amorphous oxide with a metal composition of In:Ga:Zn = 5:1:3, O atom (bonded to 1 In, 1 Ga and 2 Zn at 1.90 to 2.35 Å), defect-free, quenched sample 1 | r2SCAN with semicore states (remark: such values missed their lab check; a learned potential made the glass) | ¹⁷O quadrupolar coupling constant C_Q: -1.98 MHz
InGaZnO$_4$ (amorphous, low density, 5.53 g/cm³), O atom (bonded to 2 In and 1 Zn; 3.77 Å from the defect) at an O vacancy (charge +2; the missing O was bonded to 3 In and 1 Ga; nearest metals Ga at 2.1 Å, In at 2.4 Å, In at 2.4 Å, In at 2.6 Å and In at 3.1 Å) | HSE06 on r2SCAN geometries (remark: such values missed their lab check; a learned potential made the glass) | ¹⁷O quadrupolar coupling constant C_Q: 4.71 MHz
amorphous In-Zn oxide (In:Zn = 5:1), O atom (bonded to 2 In and 1 Zn; 3.02 Å from the defect) at an O vacancy holding two H (charge +2; as one H on metal and a hydroxyl; the missing O was bonded to 4 In and 1 Zn; nearest metals Zn at 2.0 Å, In at 2.3 Å, In at 2.6 Å, In at 2.7 Å and In at 2.8 Å) | HSE06 on r2SCAN geometries (remark: such values missed their lab check; a learned potential made the glass) | ¹⁷O quadrupolar coupling constant C_Q: 5.18 MHz
a-InGaO (In:Ga = 1:1), O atom (bonded to 2 In and 1 Ga; 3.34 Å from the defect) at an O vacancy (charge +2; the missing O was bonded to 2 In and 1 Ga; nearest metals In at 2.1 Å, In at 2.4 Å, Ga at 2.6 Å, Ga at 3.6 Å and In at 3.7 Å) | r2SCAN meta-GGA (remark: such values missed their lab check; a learned potential made the glass; includes a lasting rearrangement of the glass) | ¹⁷O quadrupolar coupling constant C_Q: 4.07 MHz | η (EFG): 0.84